Calculated properties

Compound  Space group  Case  Method  Remark  net spin magnetisation per cell [Bohr magnetons]  Largest local magnetic moment (spin contribution) [Bohr magnetons]
rhombohedral LuY3O6  R3, #146  neutral interstitial F (F_i), 30-atom simulation cell  DFT (PBE)  -  0.993  0.109
trigonal SnSi4C5  P3m1, #156  neutral Sn vacancy (V_Sn), 40-atom simulation cell  r2SCAN+rVV10  doubtful: the moment doesn't fit the electron count, so bands are partly filled on this k-mesh  1.124  0.387
rhombohedral AlInSb2  R3m, #160  neutral Sb vacancy (V_Sb) (next to 1 Al and 3 In), 28-atom simulation cell  mBJ  doubtful  0.226  0.021
V2Cl3Br3  -  S substituting for Cl in a sheet, 16.7% S  SCAN  -  7  1.889
hexagonal Mg2Cs2Br3I3  P-6m2, #187  Ag dopant on a Mg site (Ag_Mg), substitution level 1/6  DFT (PBE)  -  1  0.184
monoclinic Al3GaN2P2  Pm, #6  neutral P vacancy (V_P) (next to 4 Al), 32-atom simulation cell  DFT (PBEsol)  doubtful  0.333  0.022
trigonal AlGa3P2As2  P3m1, #156  neutral Ga vacancy (V_Ga) (site 3 of 3), 32-atom simulation cell  HSE06 hybrid DFT  doubtful  0.000  0.000
rhombohedral Mg2GeSiO6  R3, #146  neutral Mg-on-Ge antisite (Mg_Ge), 40-atom simulation cell  mBJ  -  2  0.258